First-principles data

Compound; Space group; Method; Result
Mn2Pd9Al; P4/mmm, no. 123; r2SCAN meta-GGA; "magnitude of CQ(Al) 0.886 MHz; highest Al NQR frequency 0.266 MHz"
HfTiBiAs; P-6m2, no. 187; r2SCAN meta-GGA; "optical dielectric constant (real part, 633 nm) 8.4; imaginary part of the relative permittivity at 633 nm 18"
HfCoIn; Cmcm, no. 63; r2SCAN meta-GGA; average imaginary part of the interband relative permittivity (800–2500 nm) 35
ZnScAlO4; Imma, no. 74; r2SCAN meta-GGA; VB1–VB2 splitting 0.00 eV
Zr5Pb3Sb; P6_3/mcm, no. 193; r2SCAN meta-GGA; "Vzz at the Pb nucleus 14.9 ×10²¹ V/m²; quadrupole asymmetry parameter for lead 0.91; Vzz at the Sb nucleus 24.0 ×10²¹ V/m²; quadrupole asymmetry parameter for antimony 0.00; magnitude of CQ(Sb) 315 MHz; highest Sb NQR frequency 94.4 MHz"
TaPdGe; Pnma, no. 62; r2SCAN meta-GGA; D(EF) 0.50 per eV per atom
Ba(NH3)2(BH4)2; Pnc2, no. 30; r2SCAN meta-GGA; r²SCAN energy gap without spin-orbit interaction 5.94 eV
Zr4RhIr; I422; r2SCAN meta-GGA; incompressibility 131 GPa
Ca8PdN4; F-43m; HSE06 hybrid DFT; "calculated Eg (direct) 0.35 eV; calculated energy gap including spin-orbit interaction 0.23 eV; calculated minimum vertical band gap in the presence of SOC 0.31 eV"
BaZn3(BO3)2F2; P-3, no. 147; r2SCAN meta-GGA; "modulus of elasticity in shear 47.2 GPa; Young modulus 121 GPa; Poisson's ratio (μ) 0.29; crystallographic density Dx 5.10 g/cm^3; bulk modulus under hydrostatic loading 78.4 GPa; AU 1.6"
MoRh5; P-62m; r2SCAN meta-GGA; V/N 13.9 A^3/atom
Y5Ga2Sn2; Cmce, no. 64; r2SCAN meta-GGA; "Fermi-level DOS projected onto Y 4d orbitals (per eV per Y atom) 0.50; Fermi-level DOS projected onto Ga 4s orbitals (per eV per Ga atom) 0.009; Fermi-level DOS projected onto Ga 4p orbitals (per eV per Ga atom) 0.34; Fermi-level DOS projected onto Sn 5s orbitals (per eV per Sn atom) 0.014; Fermi-level DOS projected onto Sn 5p orbitals (per eV per Sn atom) 0.54"